Formula; Case; Method; Remark; log₁₀ of the reaction probability per gas-surface collision at 300 °C, without blocking by the layer
reaction Ru(CH3)Cp(CO)2* → RuCp(CO)2* + CH3* on Ru(0001) precovered with 1.9 (Cp) per nm²; periodic surface cell of 1.59 square nanometres; harmonic transition-state theory on RPBE//rev-vdW-DF2; may be too fast, as any rise to the separated fragments isn't counted; -12.8